Computed values

Within DFT-r2SCAN, Ba$_7$Cu$_3$Nb$_4$O$_{21}$ [R3] is found to have a theoretical direct gap E$_g$^dir of 0.50 eV and a theoretical band gap including spin-orbit coupling of 0.45 eV.

Within DFT-HSE06, BeWN$_2$ [P6$_3$mc] is found to have a theoretical direct gap E$_g$^dir of 2.02 eV.

KCuWS$_4$ [I-4] was studied in DFT-HSE06, where its theoretical direct gap E$_g$^dir equals 2.91 eV.

Within r²SCANh, PdWO$_4$ [Cmcm] (NM calculation) is found to have a theoretical direct gap E$_g$^dir of 1.53 eV and a ρ of 7.05 g cm⁻³.

CaBe$_5$P$_4$ [R3m] was studied in DFT-HSE06, where its theoretical direct gap E$_g$^dir equals 1.79 eV.

P2O5 [Pnma] was studied in DFT-HSE06, where its theoretical direct gap E$_g$^dir equals 7.28 eV.

Within r²SCAN+U, Ni$_4$RhTaO$_8$ [Immm] is found to have a theoretical direct gap E$_g$^dir of 2.14 eV.

BaMn$_3$Se$_4$ [Cmc2$_1$] was studied in DFT-r2SCAN, where its theoretical direct gap E$_g$^dir equals 1.40 eV.

ScGaSiO$_5$ [P2$_1$/c] was studied in DFT-r2SCAN, where its theoretical direct gap E$_g$^dir equals 4.93 eV.

RbPaS$_3$ [R-3] was studied in HSEsol, where its theoretical direct gap E$_g$^dir equals 2.92 eV, its theoretical band gap including spin-orbit coupling equals 2.74 eV, its ρ equals 4.40 g cm⁻³ and its formation energy with respect to competing phases equals -58 meV atom⁻¹.

Within DFT-HSE06, Rb$_2$Cr$_2$Te$_2$S [P2/m] is found to have a theoretical direct gap E$_g$^dir of 1.57 eV.

Within HSE06+D3, Cu$_2$TiTe$_2$ [P-3m1] is found to have a theoretical direct gap E$_g$^dir of 1.37 eV, a ρ of 7.05 g cm⁻³ and a formation energy with respect to competing phases of 145 meV atom⁻¹.